Simulation summary

With DFT-PBEsol, we obtain for the band of the Hf-O stretch of O bonded to B and Hf (one mode per cell) at the reacting site after the step B-O-H* + HfCl4 → B-O-HfCl3* + HCl (earlier: BCl3 binds at O-H and loses Cl as HCl, then H2O replaces the grafted group's Cl with OH, releasing HCl (twice)) on α-cristobalite SiO2(101) with 4.9 single silanols per nm² (1.6 nm² cell) (remark: the product may have lower forms) a bond length averaged over the stretching bonds of 2.064 Å.